* RbO2Cl (space group Cmcm): PBEsol+D3(BJ) (remark: without LO-TO splitting) ω_max(Γ) 824 1/cm
* CuAu2Pt3 (space group P-3m1): LDA electronic density of states near the Fermi level (within about 0.2 eV) 0.540 states/eV per atom
* Ga6P2AsSb3 (space group P3m1), +3.6% strain along [0001], no Poisson relaxation: PET-MAD-S 1.6 (machine-learned potential) strain energy 11.74 meV/atom, σ (uniaxial, tension positive) 4.091 GPa
* Ga7P4As2Sb (space group R3m): AK13 theoretical E_gap 0.61 eV
* CaMgInZn3 (space group I4/mmm): PBEsol (remark: doubtful) electronic density of states near the Fermi level (within about 0.4 eV) 0.311 states/eV per atom
* Cu2GeS2Se (space group Imm2): PET-OMAD-S (machine-learned potential) polycrystalline shear modulus in the Voigt-Reuss-Hill approximation 28.57 GPa, E_Hill 76.26 GPa, Voigt-Reuss-Hill Poisson ratio ν_VRH 0.335, polycrystalline longitudinal elastic wave velocity vl 4.789 km s⁻¹, transverse elastic wave velocity in the polycrystal 2.387 km s⁻¹, θD from elastic constants 299.2 K
* CdRhIrTi (space group F-43m): HSE06 atomic volume 15.2 Å³/atom
* CrB-type scandium monosilicide (space group Cmcm), uniaxial [010] strain of -3%: r2SCAN (remark: without LO-TO splitting) ω_max(Γ) 412 1/cm